Computed values

LAK on r2SCAN geometries run on amorphous mixed oxide of indium, gallium and zinc in the atomic proportions 10:1:1, In atom (bonded to 5 O; 3.25 Å from the defect) at interstitial H (charge +1; as a hydroxyl; nearest metals In at 2.5 Å, In at 2.6 Å, In at 2.6 Å, In at 2.7 Å and In at 3.2 Å) (remark: such values missed their lab check, which had only other elements; a learned potential made the glass) finished: quadrupole coupling C_Q of ¹¹⁵In = 248 MHz
HSE06 on r2SCAN geometries run on extra Ni in BPSG doped at 3 B and 2 P per 14 Si, q = +1, midgap Fermi level, mean over the most stable site in each supercell (remark: not checked against measurements; the glass is a bond-switching model) finished: solution energy (against a free Ni atom) = -2.92 eV
r2SCAN ΔSCF on r2SCAN+rVV10 geometries run on (101)-oriented α-cristobalite SiO2 with a single-silanol surface concentration of 4.9 × 10¹⁴ cm⁻², C atom (in C7H9MgO3; bonded to H and 2 C; C-C 1.37 to 1.50 Å) of the adsorbed product of the step O-Mg(EtCp)* + O3 → O-Mg(EtCpO3)* (earlier: Mg(EtCp)2 binds at O-H and loses EtCp as EtCpH), adsorption density 0.61 nm⁻² (remark: not checked against measurements; the product may have lower forms) finished: core-level C 1s binding-energy shift (relative to C bonded to H, 2 C and Mg in gaseous Mg(EtCp)2, C-C 1.42 Å, C-Mg 2.32 Å) = -0.66 eV, initial-state part of the C 1s shift (relative to C bonded to H, 2 C and Mg in gaseous Mg(EtCp)2, C-C 1.42 Å, C-Mg 2.32 Å) = -0.02 eV, final-state (screening) part of the C 1s shift (relative to C bonded to H, 2 C and Mg in gaseous Mg(EtCp)2, C-C 1.42 Å, C-Mg 2.32 Å) = -0.64 eV
ωB97M-V/SMD//B3LYP-D4 run on Ge–Si oxidation reaction between ClO⁻ and the Ge(SiH3)2(OH)–SiH3 molecular cluster model of SiGe in aqueous solution, with 3 extra water molecules treated explicitly, 1 mol L⁻¹ etchant, oxidation via a multistep mechanism (remark: this method missed its lab check) finished: electronic energy of the reactant complex relative to the separated reactants = -44.2 kJ/mol, electronic energy of the first transition state relative to the separated reactants (Si-O forms) = -41.0 kJ/mol, electronic energy of the intermediate relative to the separated reactants (with the bond whole) = -46.4 kJ/mol, electronic energy of the second transition state relative to the separated reactants (Ge-O forms, Ge-Si breaks and O-Cl breaks) = -36.0 kJ/mol, electronic energy of the product complex relative to the separated reactants = -484.4 kJ/mol
RPBE//rev-vdW-DF2 run on SiH4 adsorbed on Ru(10-15) precovered with 2.4 Me-amd per nm², 1.69 nm² cell, Me-amd: N,N'-dimethylacetamidinate (remark: the same calculation in rev-vdW-DF2 missed its lab check on clean surfaces; an adsorbed state may be short-lived; only a state on top of the layer, and a chemisorbed one may have been missed; it may split as it lands) finished: adsorption energy (negative if bound) = 0.30 eV
r2SCAN run on HfC [Fm-3m], Co on C's site (remark: not checked against measurements) finished: solution energy (against bulk Co and diamond) = 5.08 eV
r2SCAN+rVV10 run on a-InGaZnO4 surface at a coverage of 6.9 OH/nm², band of the wag of CH2 bonded to C and O (mixed with the umbrella of CH3 bonded to C; 3 modes per cell) at the reacting site after the step O-H* + Si(OEt)4 → O-Si(OEt)3* + EtOH, cell area 1.2 nm² (remark: one small patch, and a learned potential made the glass; the product may have lower forms) finished: share of the named motion in the band = 58 %
rev-vdW-DF2 run on CHCHCHCHCHCH adsorbed on Rh(100) finished: shortest bond from adsorbate C to surface Rh = 2.01 Å, longest C-C bond length within the adsorbate = 1.47 Å
HSE06 ΔSCF on r2SCAN geometries run on amorphous Ga-Zn-O with Ga:Zn = 2:1, Ga atom (with a share of the trapped electrons; neighbours O at 1.91, 1.93 and 1.94 Å; nearest metal Zn at 2.37 Å; 4.08 Å from the defect) at an O vacancy holding one H (charge -1; as H on metal; the missing O was bonded to 2 Ga and 2 Zn; nearest metals Ga at 1.6 Å, Ga at 2.1 Å, Zn at 2.4 Å, Zn at 3.3 Å and Zn at 3.4 Å) (remark: not checked against measurements; a learned potential made the glass; metals trap two of the electrons; includes a lasting rearrangement of the glass; without the cell's charged background, about 0.2 eV higher per unit of positive charge) finished: core-level Ga 2p binding-energy shift (relative to its element's mean in the defect-free film) = -1.10 eV
HSE06-D3(BJ)//r2SCAN+rVV10 run on GaP(110) (clean surface), reaction AsH2C(CH3)3(g) → AsHC(CH3)3* + H* (dissociative adsorption; AsHC(CH3)3 goes to the Ga atom and H to the P atom) at two bonded surface atoms (bare Ga and bare P), 1.25 nm² supercell (remark: not checked against measurements) finished: adsorption energy before reaction (negative if bound) = -1.31 eV, reaction energy (from the separated reactants to the product) = -1.33 eV
PBEsol run on AlN in the flat-layer P6_3/mmc-type hexagonal structure (planarity imposed), with Mg on 16.7% and Zr on 16.7% of cation sites, -2% biaxial strain relative to the wurtzite phase's (0001) plane, one Al32Mg8Zr8N48 SQS cell (remark: not checked against measurements) finished: energy relative to the wurtzite film = 356.8 meV per formula unit
r2SCAN ΔSCF on HSE06 geometries run on pseudomorphic Si0.5Ge0.5 on Si(001), Si atom (bonded to 4 Si at 2.34 to 2.60 Å; 2.1 Å from the defect's centre; 7.7 Å into the Si0.5Ge0.5 from the other interface) at a Ge vacancy (charge -2; 7.8 Å into the Si0.5Ge0.5 from the interface) in a stack (remark: atoms' shifts narrowly missed their lab check; one small model of the interface; the frozen core made Si's shifts 12% too large in test molecules) finished: core-level Si 2p binding-energy shift (relative to the same atom without the defect) = -0.70 eV
ωB97X-D3(BJ) run on transition state for protolytic elimination of HF from PtF6 + HN(CH3)2 to form Pt(N(CH3)2)F5 in the gas phase, singlet PES (remark: spin-contaminated) finished: H-F distance (forming bond) = 0.97 Å, H-F Mayer bond order (forming bond) = 0.84
r2SCAN on HSE06 geometries run on monoclinic gallia, Cl–C defect pair (ClO–CO), charge 0, spin 1/2, on the O site with 3 Ga at a mean 1.91 Å and the O site with 4 Ga at a mean 2.01 Å, about Cs symmetry, nucleus: O with 3 Ga at 1.83 to 1.96 Å, 2.85 Å from the atom with the most spin, mean of 2 alike (remark: this charge is never the stable one; in a test radical the isotropic part was over 25% off the all-electron value) finished: isotropic ¹⁷O hyperfine coupling a = -19.0 MHz, axial ¹⁷O hyperfine coupling b (A∥ = a + 2b) = -4.66 MHz
ωB97M-V/C-PCM//B3LYP-D4 run on Si-Si bond oxidation of SiH3-SiH3 (silicon cluster model) by HO2⁻ in aqueous solution, 2 addl. explicit H2O, 1 M etchant, alt. path (not lowest found), stepwise oxidation (remark: this method missed its lab check) finished: Gibbs energy barrier at 25 °C (largest rise from the reactants or any minimum reached first) = 48.4 kJ/mol
HSE06 on r2SCAN geometries run on amorphous mixed oxide of indium, gallium and zinc in the atomic proportions 1:2:1, O atom (bonded to 1 In, 1 Ga and 1 Zn; 2.74 Å from the defect) at an O vacancy holding two H (charge 0; as two H on metals; the missing O was bonded to 2 Ga and 1 Zn; nearest metals Zn at 1.7 Å, Ga at 1.9 Å, Ga at 2.1 Å, Ga at 3.1 Å and Zn at 3.3 Å) (remark: such values missed their lab check; a learned potential made the glass) finished: quadrupole coupling C_Q of ¹⁷O = 5.28 MHz
RPBE//r2SCAN+rVV10 run on Si(100)-(2×1), with one Cl on each dimer atom, etch step (*Si)SiCl3 + Br(g) → *Si• + SiBrCl3(g) (Br• breaking the last Si-Si back bond; once the site has reacted with 2 Cl2), 1.18 nm² cell (remark: not checked against measurements; includes the strain of a crowded layer; its electronic state is in doubt) finished: desorption energy of the gaseous product = -0.19 eV
r2SCAN+rVV10 run on (2×1)-reconstructed Ge(100) surface with each dimer capped by one SH and one H and all SH on the same side of the row, gain peak (mostly the antisymmetric C-H stretch of CH3 bonded to N; the lower in wavenumber of 2 such) in the infrared difference spectrum (after less before, reacting groups only, field normal to the surface, 20 cm-1 line width) of the step S-H* + Hf(NMe2)4 → S-Hf(NMe2)3* + HNMe2, cell area 1.3 nm² (remark: not checked against measurements; the product may have lower forms) finished: infrared intensity gained (per cell, as that of one line of the same height) = 100 km/mol
DD-r2SCAN run on β-silicon nitride, O–P defect pair (O(i)–P(Si)), total magnetization (μB): 1 for q = 0, 0 for q = -1 (remark: it has rearranged away from the named sites; such values missed their lab check) finished: emission width at 0 K (electron capture at charge 0) = 0.69 eV, emission width at 0 K (hole capture at charge -1) = 0.66 eV
transition-state theory on RPBE with r2SCAN+rVV10's prefactor run on a single Ta adatom on W(110) under 1.5% of biaxial compression (remark: not checked against measurements) finished: rate per path of hopping in the easiest direction (25 °C) = 2.2 s⁻¹, rate per path of hopping in the easiest direction (100 °C) = 520 s⁻¹, rate per path of hopping in the easiest direction (250 °C) = 260000 s⁻¹, rate per path of hopping in the easiest direction (400 °C) = 8.3e+06 s⁻¹
HISS run on baddeleyite-type hafnium dioxide, Cu–Sc defect pair (Cu(i)–Sc(Hf)), total magnetization (μB): 1 for q = -1, 0 for q = -2 (remark: one charge is never the lowest (negative U); this method missed its lab check) finished: transition level above valence band (-1/-2) = 5.65 eV, transition level below conduction band (-1/-2) = 0.93 eV
r2SCAN+rVV10 run on vitreous Hf2Si2O5N2, reaction Si-O + NH3 → Si-NH2 + H-O of one molecule with one Si-O bond, at a 1.65 Å bond chosen as representative, where the Si under attack is bound to 2 O and 2 N and the departing O to 1 Si and 2 Hf, that O having back bonds at 85° and 133° to the bond (remark: a learned potential made the glass; other bonds change too; includes a lasting rearrangement of the glass) finished: zero-point correction to the energy of the molecule beside the bond before it reacts (relative to the free gas and the empty glass) = 0.18 eV, zero-point correction to the reaction energy (from the free gas and the empty glass) = 0.15 eV
r2SCAN with semicore states run on amorphous In-Ga-Zn oxide (In:Ga:Zn = 1:3:6), O atom (bonded to 2 Ga and 1 Zn at 1.82 to 1.94 Å), defect-free, quenched sample 8 (remark: such values missed their lab check; a learned potential made the glass) finished: quadrupole coupling C_Q of ¹⁷O = 4.27 MHz
optB86b-vdW run on PtSSe (Se/Pt/S, bottom to top) atop monolayer ZrS2, AbC CaB stacking, bottom-up stacking notation, uppercase anions, strained into a commensurate 1×1 cell (remark: not checked against measurements) finished: electrostatic potential step (vacuum above minus below) = -532.3 mV
r2SCAN run on rhombohedral lanthanum aluminum oxide [R-3c, rhombohedral], H–Hf defect pair (H(i)–Hf(Al)), q = 0, point group C1 finished: bond length H-Hf (at the defect) = 1.889 Å, net spin moment = 0 μB
r2SCAN+rVV10 run on hydroxylated monoclinic ZrO2(-111), with 4.5 bridging OH per nm², reaction O-H* + Zr(NEt2)4 → O-Zr(NEt2)3* + HNEt2 (first ligand exchange), 1.33 nm² cell (remark: not checked against measurements) finished: reaction energy (from the separated reactants to the separated products) = -2.82 eV, reaction energy (from the separated reactants to the separated products, at the best site found) = -2.93 eV, reaction energy (from the separated reactants to the adsorbed products, before desorption) = -2.80 eV
RPBE on rescaled r2SCAN geometries run on orthorhombic titanium monosilicide (TiSi) [Pnma, orthorhombic], bound S–vacancy pair, with the vacancy on the Ti site,, 1 Si and 4 Ti around the S atom, Si of the host moved out of lattice position (remark: not checked against measurements) finished: binding energy of interstitial S to the vacancy (positive if they attract, without zero-point energy) = 2.78 eV, binding energy of interstitial S to the vacancy (positive if they attract, with zero-point energy from r2SCAN) = 2.79 eV
rev-vdW-DF2 with spin-orbit coupling run on bilayer of WSiGeN4 (N-Si-N-W-N-Ge-N from the bottom) on WSi2N4 in AbBcBbA BaAcAaB stacking, bottom-up stacking notation, uppercase anions, strained into a commensurate 1×1 cell (remark: not checked against measurements) finished: valence band maximum relative to the vacuum above (at Γ) = -5.791 eV, share of the valence band maximum on layer 1 from the bottom = 61 %, share of the valence band maximum on layer 2 from the bottom = 39 %, conduction band minimum relative to the vacuum above (at K) = -3.997 eV, share of the conduction band minimum on layer 1 from the bottom = 0.00 %, share of the conduction band minimum on layer 2 from the bottom = 100 %
harmonic transition-state theory on optB88-vdW//rev-vdW-DF2 run on the reaction Hf(HN(CH3)2)(N(CH3)2)3(NH2)* → Hf(N(CH3)2)3(NH2)* + HN(CH3)2* on Hf/N-terminated HfN(100) (remark: the same calculation in rev-vdW-DF2 missed its lab check on barriers) finished: log10 of the forward rate constant in s⁻¹ (200 °C) = 5.5, log10 of the forward rate constant in s⁻¹ (300 °C) = 6.8, log10 of the forward rate constant in s⁻¹ (400 °C) = 7.8, log10 of the backward rate constant in s⁻¹ (300 °C, per site at unit coverages) = -0.8
r2SCAN run on amorphous In-Ga-Zn oxide (In:Ga:Zn = 2:3:1), In atom (bonded to 4 O and 1 H; to 4 O without the defect; 1.82 Å from the defect) at an O vacancy holding one H (charge -1; as H on metal; the missing O was bonded to 3 In; nearest metals In at 1.8 Å, In at 2.3 Å, In at 2.5 Å, Zn at 2.9 Å and Ga at 3.0 Å) (remark: not checked against measurements; a learned potential made the glass; metals trap two of the electrons, and in HSE06 such forms are almost never as stable as charge +1; without the cell's charged background, about 0.2 eV higher per unit of positive charge; with the core hole its sign may differ) finished: initial-state In 1s binding-energy shift (relative to its element's mean in the defect-free film) = 0.42 eV, initial-state In 1s binding-energy shift (relative to the same atom without the defect) = 0.69 eV
harmonic transition-state theory on r2SCAN+rVV10//rev-vdW-DF2 run on reaction Ti(N(CH3)2)3(Cp)* → Ti(N(CH3)2)2(Cp)* + N(CH3)2* on Si-terminated C54-TiSi2(111) precovered with 17.6 Ti per nm², surface cell area 1.82 nm² (remark: the same calculation in rev-vdW-DF2 missed its lab check on clean surfaces' barriers; the program warned about an electronic state; an adsorbed state may be short-lived; the surface itself rearranges; may be too fast, as any rise to the separated fragments isn't counted) finished: log10 of the forward rate constant in s⁻¹ (200 °C) = 6.1, log10 of the forward rate constant in s⁻¹ (300 °C) = 7.1, log10 of the forward rate constant in s⁻¹ (400 °C) = 7.9
PBE0-D3(BJ)/SMD//B3LYP-D4 with no outer waters run on aqueous conversion of [Ru(C6H5O7)(OH)(H2O)2] (octahedral, triplet, ligand bound by 1 alcohol O and 2 carboxyl O, protonated at carboxyl O) to [Ru(C6H6O7)(OH)2(H2O)] (trigonal bipyramidal, singlet, ligand bound by 1 alcohol O and 1 carboxyl O, protonated at carboxyl O ×2), balanced by liquid water; ligand, in any protonation state: citrate (remark: not checked against measurements) finished: standard Gibbs energy change at 25 °C = 24.4 kJ/mol